First-principles data

According to DFT (r2SCAN), Sr<sub>3</sub>Cu<sub>2</sub>O<sub>7</sub> (space group I4/mmm) has an a-axis length of 3.853 angstrom and a c-axis length of 19.79 angstrom.
According to hybrid DFT (HSE06), Ga<sub>6</sub>P<sub>5</sub>Sb (space group P3m1) has a computed widest band gap in the vicinity of the Fermi level of 0.311 eV and a computed ε(lowest unoccupied) − ε(highest occupied) of 0.311 eV.
At the DFT-PBEsol level, a neutral vacancy on the Tl sublattice in TlGeI<sub>3</sub> (space group Pnma) (supercell size: 40 atoms, reference: pure elements) shows an E<sub>form</sub> of 1.52 eV.
According to DFT-PBEsol, a substitutional S impurity at the O site (3-fold site) in CaCuO<sub>2</sub> (space group Cmcm) (1/16 substitution) has an electronic DOS in a window of about ±0.4 eV centered on the Fermi energy of 0.166 states/eV per atom.